{"compound": "ordered ZnTe0.5Se0.5", "space_group": "R3m, rhombohedral", "method": "a fit to the RPA's screening (on r²SCAN's bands)", "inverse range of the dielectric screening [Å⁻¹]": 1.20}
{"compound": "(001)-oriented B3CuS3Se surface", "space_group": "C2/m, monoclinic", "method": "r2SCAN", "surface energy γ [J/m^2]": 0.31}
{"compound": "AgAlBe2MgTe5", "space_group": "P1, triclinic", "method": "r2SCAN", "ε_elec from r2SCAN": 6.89}
{"compound": "InO", "space_group": "I4/mmm", "method": "AMSET without the carriers' screening of phonons (r²SCAN's bands fitted to HSE06's, with spin-orbit coupling)", "hole mobility at 600 K (AMSET) [cm²/(V s)]": 21, "peak thermoelectric power factor (PF) for holes calculated with AMSET at 600 K [μW/(cm K²)]": 8.8, "p-type Seebeck coefficient S (10¹⁹ cm⁻³, 600 K, AMSET) [uV/K]": 383, "dimensionless figure of merit at 600 K, optimized over hole concentration, for an assumed phonon thermal conductivity": 0.41, "AMSET hole mobility along the second-best axis at 600 K [cm²/(V s)]": 2, "polar optical phonon scattering rate of holes in the pure crystal at 600 K [per ps]": 183.7}
{"compound": "Cu-In compound Cu3In7", "space_group": "Im-3m, cubic", "method": "r2SCAN", "density ρ [g/cm³]": 7.90, "E_compound − E_competing phases [meV/atom]": 66, "cohesive energy [eV atom⁻¹]": 2.85, "total DOS at the Fermi energy [per eV per atom]": 0.37}
{"compound": "(110)-oriented half-Heusler CoHfSb surface", "system": "no spin", "method": "r2SCAN", "surface energy γ [J/m^2]": 1.94}
{"compound": "CsRb3(SeH)2I2", "space_group": "R3m", "method": "r²SCAN+rVV10", "shear modulus μ [GPa]": 5, "elastic modulus [GPa]": 14}
{"compound": "MgZr2N3 (magnesium zirconium nitride)", "space_group": "C2/m, monoclinic", "method": "r2SCAN", "555 nm reflectivity contrast between light polarizations [points]": 3}
{"compound": "CsPrCdS3 (cesium praseodymium cadmium sulfide)", "space_group": "Cmcm, orthorhombic", "method": "r2SCAN", "V/N [A^3/atom]": 30.9}
{"compound": "Cu3Au3Ta2Te8 (copper gold tantalum telluride)", "space_group": "R3m, rhombohedral", "system": "(10-11) surface plane", "method": "r2SCAN", "remark": "may be polar", "surface energy γ [J/m^2]": 0.49}
{"compound": "W-Mo-Tc-Al compound WMo2Tc3Al", "space_group": "P4/mmm, tetragonal", "system": "spin-orbit: if heavy", "method": "the bands' velocities (r²SCAN, with PBEsol's spin-orbit correction)", "plasma frequency (r2SCAN, with any SOC correction) [eV]": 3.87}
{"compound": "Ga4N3O", "space_group": "P-43m, cubic", "method": "r2SCAN", "lowest plasma energy Ep over electric-field directions [eV]": 4.16, "ratio of the second-largest to the largest principal plasma energy": 1, "total solar absorptance of a smooth, flat surface [%]": 51, "T_vis (daylight, 200 nm thick film) [%]": 56, "plasmonic quality factor −ε1/ε2 at 555 nm": 0.00, "reflectance at 555 nm [%]": 1}
{"compound": "As3BNb4", "space_group": "P63/mmc, hexagonal", "system": "spin-orbit: if heavy", "method": "r²SCAN with the coupling to phonons", "r2SCAN electronic specific heat coefficient γ, including any spin-orbit correction [mJ/(mol K²)]": 5.14}
{"compound": "MnFeB4 (manganese iron boride)", "space_group": "Pmc21, orthorhombic", "method": "r2SCAN", "incompressibility [GPa]": 308}
{"compound": "Ti2InN (titanium indium nitride)", "space_group": "P63/mmc, hexagonal", "method": "isotropic Eliashberg theory in r²SCAN", "r2SCAN-based critical temperature within the isotropic Migdal–Eliashberg formalism [K]": 1.1, "observed": "superconducting temperature = 7.3 K (Cr2AlC type, polycrystal, resistivity)"}
{"compound": "Al6Ba3O16Si2", "space_group": "C2, monoclinic", "method": "PBEsol", "incompressibility [GPa]": 72}